1. HI adsorbed on the Mo(110) surface with 2.3 preadsorbed Cp ligands per nm², 1.75 nm² cell: r2SCAN+rVV10//rev-vdW-DF2 (remark: the same calculation in rev-vdW-DF2 missed its lab check on clean surfaces; an adsorbed state may be short-lived; the clean surface's cell may differ in width) change in adsorption energy relative to the clean surface (positive = weaker binding) 0.04 eV
2. SiH2I2 on Si-terminated Mo3Si(110) with 7.4 Br atoms per nm² preadsorbed, 1.35 nm² cell: RPBE//rev-vdW-DF2 (remark: the same calculation in rev-vdW-DF2 missed its lab check on clean surfaces; an adsorbed state may be short-lived; it may split as it lands; it binds differently on the clean surface) change in adsorption energy relative to the clean surface (positive = weaker binding) 1.20 eV
3. HCOOH adsorbed on the (0001) surface of ruthenium precovered with 1.3 cod per nm², 1.59 nm² cell, cod: 1,5-cyclooctadiene: RPBE//rev-vdW-DF2 (remark: the same calculation in rev-vdW-DF2 missed its lab check on clean surfaces; the clean surface's cell may differ in width) change in adsorption energy relative to the clean surface (positive = weaker binding) 0.17 eV
4. acac adsorbed on Al-terminated θ-CuAl2(001) precovered with 10.9 Al per nm², 1.83 nm² cell, acac: acetylacetonate: optB88-vdW//rev-vdW-DF2 (remark: the same calculation in rev-vdW-DF2 missed its lab check on clean surfaces; the surface itself rearranges; the layer rearranges into a higher form than its reference, and a lower one may exist; the clean surface's cell may differ in width) change in adsorption energy relative to the clean surface (positive = weaker binding) 0.36 eV
5. HCO coadsorbed with EtCp on Ir(111) (EtCp preadsorbed at 1.9 nm⁻²), 1.61 nm² cell: optB88-vdW//rev-vdW-DF2 (remark: the same calculation in rev-vdW-DF2 missed its lab check on clean surfaces; the clean surface's cell may differ in width) change in adsorption energy relative to the clean surface (positive = weaker binding) 0.07 eV
6. SiHI2 adsorbed on Si-terminated MnP-type RhSi(011) (axes b < a < c) precovered with 4.4 CH2CHCH2 per nm², 1.58 nm² cell: optB88-vdW//rev-vdW-DF2 (remark: the same calculation in rev-vdW-DF2 missed its lab check on clean surfaces; the layer rearranges into a higher form than its reference, and a lower one may exist; an adsorbed state may be short-lived) change in adsorption energy relative to the clean surface (positive = weaker binding) 1.03 eV
7. Ni(dmap)2 adsorbed on Ni/Si-terminated NiSi(111) precovered with 3.9 I per nm², 1.54 nm² cell, dmap: 1-dimethylamino-2-propoxide: RPBE//rev-vdW-DF2 (remark: the same calculation in rev-vdW-DF2 missed its lab check on clean surfaces; an adsorbed state may be short-lived) change in adsorption energy relative to the clean surface (positive = weaker binding) 1.69 eV
8. Al(CH3)3 adsorbed on Al-terminated RuAl(100) precovered with 2.5 Me-amd per nm², 1.61 nm² cell, Me-amd: N,N'-dimethylacetamidinate: rev-vdW-DF2 (remark: this method missed its lab check on clean surfaces; the clean surface's cell may differ in width) change in adsorption energy relative to the clean surface (positive = weaker binding) 0.48 eV
9. SiH3SiH2SiH2 coadsorbed with a pre-existing Cp adlayer (1.9 per nm²) on Co/Si-terminated CoSi(100), 1.56 nm² cell: optB88-vdW//rev-vdW-DF2 (remark: the same calculation in rev-vdW-DF2 missed its lab check on clean surfaces; an adsorbate has partly split; an adsorbed state may be short-lived; the clean surface was searched harder than the layer; the clean surface's cell may differ in width) change in adsorption energy relative to the clean surface (positive = weaker binding) 0.26 eV
10. WO2Cl2 adsorbed on Si-terminated tetragonal WSi2(112) precovered with 8.0 Cl per nm², 1.24 nm² cell: RPBE//rev-vdW-DF2 (remark: the same calculation in rev-vdW-DF2 missed its lab check on clean surfaces; the surface itself rearranges; the layer rearranges into a higher form than its reference, and a lower one may exist; an adsorbed state may be short-lived; it may split as it lands; the layer has a lower arrangement that the search missed; may include a further rebuilding of the surface) change in adsorption energy relative to the clean surface (positive = weaker binding) 3.64 eV
11. NH2 on the hfac-covered Rh(111) surface (1.3 hfac nm⁻²), 1.57 nm² cell, hfac: hexafluoroacetylacetonate: RPBE//rev-vdW-DF2 (remark: the same calculation in rev-vdW-DF2 missed its lab check on clean surfaces; the clean surface's cell may differ in width) change in adsorption energy relative to the clean surface (positive = weaker binding) -0.10 eV
12. atomic H adsorbed on Si-terminated tetragonal MoSi2(112) precovered with 3.6 (Cp) per nm², 1.65 nm² cell: RPBE//rev-vdW-DF2 (remark: the same calculation in rev-vdW-DF2 missed its lab check on clean surfaces; the search may have missed a lower arrangement of the layer; the clean surface's cell may differ in width) change in adsorption energy relative to the clean surface (positive = weaker binding) 0.39 eV